Simulation summary

Within r2SCAN+D3(BJ), the Cd_In defect (6-fold site) in In2Ba2O5 in Pmm2, no. 25 (12.5% Cd doping) (remark: doubtful) is found to have a total spin magnetic moment of the cell of 0.111 Bohr magnetons and a maximum local spin moment of 0.017 Bohr magnetons. Within r²SCAN, the Co_Ag defect in rock salt AgCl in Fm-3m, no. 225 (1 out of 16) is found to have a total spin magnetic moment of the cell of 2.074 Bohr magnetons and a maximum local spin moment of 1.971 Bohr magnetons. The V_Cs (q = 0) defect (site 1 of 2) in FeCsF4 in P4/nmm, no. 129 (24-site supercell) was studied in SCAN+rVV10 (remark: not the ground state), where its total spin magnetic moment of the cell equals 19 Bohr magnetons and its maximum local spin moment equals 4.122 Bohr magnetons. Within revTPSS, the V_N (q = 0) defect in PbC2N2S2 in C2/c, no. 15 (28-site supercell) is found to have a total spin magnetic moment of the cell of 1 Bohr magnetons and a maximum local spin moment of 0.184 Bohr magnetons.